{"formula": "H_i near the a-HfO2/a-InGa3Zn2O8 interface", "case": "3.3 Å from interface 2 in a-InGa3Zn2O8, bonded to 1 O for q = +1 and to 1 O for q = -1", "xc": "TASK", "remark": "one site in one model; one charge is only metastable; the glass itself may hold the carrier; includes a wider rearrangement of the stack; the H stays a proton, with its electrons on the stack's own atoms; not converged with the cell's size; its depth differs with its charge; the same calculation in HSE06 missed its lab check", "+1/-1 CTL referenced to the VBM of amorphous InGa3Zn2O8 [eV]": 3.13}
{"formula": "V_O near the a-Al2O3/a-InGa3Zn2O8 interface", "case": "0.3 Å from interface 1 on the amorphous InGa3Zn2O8 side", "xc": "r²SCAN", "remark": "one site in one model; a metastable level in HSE06; the glass itself may hold the carrier; the same calculation in HSE06 missed its lab check", "+1/0 CTL referenced to the VBM of amorphous InGa3Zn2O8 [eV]": 1.24}